{"formula": "TS2 of Si-N bond scission in the Si(NHSiH₃)₂F-NHSiH₃ cluster (silicon nitride model) under aqueous acid hydrolysis by H₃O⁺", "case": "3 further explicit waters, etchant at 1 mol/L, associative path; at this point: H transfer", "xc": "B3LYP-D4/C-PCM", "r(Si–N_leaving) [Å]": 2.023}
{"formula": "first transition state (TS1) of Si–N bond cleavage by H2O, assisted by NH₃, in the Si(CH₂SiH₃)(OH)₂-NHSiH₃ cluster model of SiCN in water", "case": "3 further explicit waters, etchant at 1 mol/L, associative path; at this point: Si-O forms and H transfer", "xc": "B3LYP-D4/C-PCM", "r(Si–N_leaving) [Å]": 1.754, "magnitude of the imaginary wavenumber [cm^-1]": 441, "r(Si–O, forming) [Å]": 1.963, "angle of the bond being formed to the leaving-group bond [degrees]": 85}
{"formula": "third transition state in the aqueous cleavage of the Si-N bond of Si(NH2)F2-N(SiH3)2 (a cluster model of silicon nitride) by HF2⁻ with NH4⁺", "case": "3 further explicit waters, etchant at 1 mol/L, its parts already together, associative path; at this point: Si-F forms", "xc": "B3LYP-D4/C-PCM", "r(Si–N_leaving) [Å]": 1.736, "magnitude of the imaginary wavenumber [cm^-1]": 100, "r(Si–F, forming) [Å]": 2.697, "angle of the bond being formed to the leaving-group bond [degrees]": 174}
{"formula": "product complex of the gas-phase ligand exchange Ru(Me-amd)2(CO)2 + SiH(CH3)3 → RuH(Me-amd)(CO)2 + Si(CH3)3(N(C(CH3)(NCH3))(CH3))", "case": "singlet; Me-amd: N,N'-dimethylacetamidinate", "xc": "ωB97X-D3(BJ)", "silicon–nitrogen distance for the bond that the reaction forms [Å]": 1.77, "Mayer bond order for the silicon–nitrogen bond established in the course of the reaction": 0.92}
{"formula": "second transition state for Si-N bond cleavage in the silicon nitride cluster model Si(NH₂)₂(OH)-NHSiH₃ by H₃PO₄ in water", "case": "4 further explicit waters, etchant at 1 mol/L, associative path; at this point: 3 H transfers", "xc": "B3LYP-D4/C-PCM", "r(Si–N_leaving) [Å]": 1.729, "magnitude of the imaginary wavenumber [cm^-1]": 649}